formula, system, functional, remark, result
hydrolytic Si–O scission aided by H₃PO₄(aq) in the Si(CH₃)₂(OH)-OSi(OH)₃ cluster representing a low-k SiCOH dielectric, "associative pathway, 3 additional explicit waters, etchant concentration 1 mol/L", r2SCAN-D4/SMD//B3LYP-D4, "this method missed its lab check; in ωB97M-V/SMD it lies below a neighboring minimum, so is no barrier from that side", "relative Gibbs energy of TS1 (Si-O bond forming and H transfer, 25 °C, separated reactants taken as zero) 92.5 kJ mol⁻¹; Gibbs free energy of TS2 (Si–O bond cleavage with H transfer) relative to the separated reactants at 25 °C 98.9 kJ mol⁻¹"
the aqueous oxidation of the Si-Ge bond of SiH2(OH)-Ge(SiH3)3 (a cluster model of SiGe) by peracetic acid, "3 further explicit waters, etchant at 1 mol/L, multistep oxidation", ωB97M-V/C-PCM//B3LYP-D4, "this method missed its lab check; in ωB97M-V/SMD it lies below a neighboring minimum, so is no barrier from that side", "relative Gibbs energy of TS1 (Si-O bond forming and H transfer, 25 °C, separated reactants taken as zero) 78.7 kJ mol⁻¹"
NH₃-mediated Ge–Si bond scission in the SiGe model cluster GeH₂(SiH₃)-SiH₃ in water, "direct mechanism with no adduct intermediate, 3 additional explicit waters, etchant concentration 1 mol/L", ωB97M-V/SMD//B3LYP-D4, "this method missed its lab check; no saddle was found, so a constrained structure stands in for it", Gibbs free energy of the first transition state (Ge-N bond formation and Ge-Si bond cleavage) relative to the separated reactants at 25 °C 167.1 kJ mol⁻¹
the aqueous cleavage of the Si-Ge bond of SiH2(GeH3)-GeH3 (a cluster model of SiGe) by OH⁻ with N(CH3)4⁺, "3 further explicit waters, etchant at 1 mol/L, its parts already together, associative path", PBE0-D3(BJ)/SMD//B3LYP-D4, this method missed its lab check; a structure keeps a stray imaginary mode; the vibrations don't confirm a saddle, G(TS1) − G(separated reactants) for Si–O formation at 25 °C 50.7 kJ mol⁻¹
the aqueous oxidation of the Ge-Si bond of GeHF2-SiH3 (a cluster model of SiGe) by peracetic acid, "3 further explicit waters, etchant at 1 mol/L, multistep oxidation", ωB97M-V/C-PCM//B3LYP-D4, "this method missed its lab check; in ωB97M-V/SMD it lies below a neighboring minimum, so is no barrier from that side", "relative Gibbs energy of TS1 (Si-O bond forming and H transfer, 25 °C, separated reactants taken as zero) 75.9 kJ mol⁻¹"
reaction of H₃PO₄(aq) with the low-k SiOCH model cluster Si(CH₃)(OH)₂-OSi(OH)₃ that cleaves the Si–O bond, "associative pathway, 3 additional explicit waters, etchant concentration 1 mol/L", PBE0-D3(BJ)/SMD//B3LYP-D4, "this method missed its lab check; in ωB97M-V/SMD it lies below a neighboring minimum, so is no barrier from that side", G(TS1) − G(separated reactants) for Si–O formation at 25 °C 70.5 kJ mol⁻¹
aqueous cleavage of the Si-Si bond of Si(OSiH3)(SiH3)(OH)-SiH3 (a cluster model of silicon with oxygen) by HF, "associative pathway, 3 additional explicit waters, etchant concentration 1 mol/L", r2SCAN-D4/SMD//B3LYP-D4, "this method missed its lab check; in ωB97M-V/SMD it lies below a neighboring minimum, so is no barrier from that side", Gibbs free energy of the first transition state (Si-F bond formation and 2 H transfers) relative to the separated reactants at 25 °C 39.3 kJ mol⁻¹
the aqueous cleavage of the Si-N bond of SiF3-N(SiH3)2 (a cluster model of silicon nitride) by F⁻, "3 further explicit waters, etchant at 1 mol/L, associative path", LC-ωPBE-D3(BJ)/SMD//B3LYP-D4, "this method missed its lab check; no saddle was found, so a constrained structure stands in for it; in ωB97M-V/SMD it lies below a neighboring minimum, so is no barrier from that side", G(TS1) − G(separated reactants) for Si–F formation at 25 °C 35.2 kJ mol⁻¹